1. WC in P-6m2, Ti migration by the vacancy mechanism, on W's site, paired with a vacancy of W, rich limits set by the pure elements or spontaneous vacancies, ignoring other compounds: optB86b-vdW on r²SCAN geometries (remark: the same calculation in r2SCAN missed its lab check; may not be converged with the cell's size; diffusion in real samples may be far faster) Q with thermal equilibrium vacancies (W-rich limit) 9.96 eV, Q with thermal equilibrium vacancies (C-rich limit) 9.47 eV
2. cubic RuTi in Pm-3m, cubic, vacancy-assisted Be migration, on Ru's site, paired with a vacancy of Ru, rich limits set by the pure elements or spontaneous vacancies, ignoring other compounds: RPBE on r²SCAN geometries (remark: the same calculation in r2SCAN missed its lab check; a structure wasn't relaxed in its final electronic state; an upper bound; diffusion in real samples may be far faster) Q with thermal equilibrium vacancies (Ru-rich limit) 6.23 eV, Q with thermal equilibrium vacancies (Ti-rich limit) 4.75 eV
3. hexagonal niobium nitride (NbN) in P-6m2, hexagonal, vacancy-assisted In migration, on Nb's site, paired with a vacancy of Nb, rich limits set by the pure elements or spontaneous vacancies, ignoring other compounds: PBEsol on r²SCAN geometries (remark: the same calculation in r2SCAN missed its lab check; diffusion in real samples may be far faster) Q with thermal equilibrium vacancies (Nb-rich limit) 6.36 eV, Q with thermal equilibrium vacancies (N-rich limit) 3.70 eV
4. TiTaN2 in I41/amd, Ge migration by the vacancy mechanism, an ordered alloy, on N's site, paired with a vacancy of N: optB86b-vdW on r²SCAN geometries (remark: the same calculation in r2SCAN missed its lab check; diffusion in real samples may be far faster) Q with thermal equilibrium vacancies (relative to N<sub>2</sub>) 4.65 eV
5. cubic ruthenium aluminide (RuAl) in Pm-3m, cubic, vacancy-assisted Cr migration, on Ru's site, paired with a vacancy of Ru, rich limits set by the pure elements or spontaneous vacancies, ignoring other compounds: optB86b-vdW on r²SCAN geometries (remark: the same calculation in r2SCAN missed its lab check; an upper bound; diffusion in real samples may be far faster) Q with thermal equilibrium vacancies (Ru-rich limit) 3.78 eV, Q with thermal equilibrium vacancies (Al-rich limit) 2.53 eV
6. orthorhombic rhodium silicide (RhSi) in Pnma, orthorhombic, vacancy-assisted Y migration, on Rh's site, paired with a vacancy of Rh, axes b < a < c, rich limits set by the pure elements or spontaneous vacancies, ignoring other compounds: PBEsol on r²SCAN geometries (remark: the same calculation in r2SCAN missed its lab check; may not be converged with the cell's size; an upper bound; diffusion in real samples may be far faster) Q with thermal equilibrium vacancies (Rh-rich limit) 3.93 eV, Q with thermal equilibrium vacancies (Si-rich limit) 2.16 eV
7. hexagonal molybdenum phosphide (MoP) in P-6m2, hexagonal, vacancy-assisted Au migration, on Mo's site, paired with a vacancy of Mo, rich limits set by the pure elements or spontaneous vacancies, ignoring other compounds: PBEsol on r²SCAN geometries (remark: the same calculation in r2SCAN missed its lab check; a structure wasn't relaxed in its final electronic state; a saddle isn't fully relaxed; diffusion in real samples may be far faster) Q with thermal equilibrium vacancies (Mo-rich limit) 6.18 eV, Q with thermal equilibrium vacancies (P-rich limit) 4.65 eV
8. TaN in P-62m, Zn migration by the vacancy mechanism, on Ta's site, paired with a vacancy of Ta, rich limits set by the pure elements or spontaneous vacancies, ignoring other compounds: DFT-r2SCAN (remark: this method missed its lab check; may not be converged with the cell's size; diffusion in real samples may be far faster) Q with thermal equilibrium vacancies (Ta-rich limit) 6.85 eV, Q with thermal equilibrium vacancies (N-rich limit) 4.15 eV